Crystal  Space group  System  Theory  EA [eV]
NiCo₂Rb₂S₄  Fmmm, #69  (110) surface plane, film 4.9 angstroms in thickness  DFT-HSE06  2.0
LaLi₂NaP₂  P3̄m1, #164  (101̄0) surface plane, film 11.1 angstroms in thickness  DFT-PBEsol  3.3
PbLi₂O₃  -  (010) surface slab, ca. 14 Å thick  HISS+SOC  3.7
Zn₂HgS₃  P2₁, #4  (110) surface plane, film 7.6 angstroms in thickness  DFT-HSE06  3.8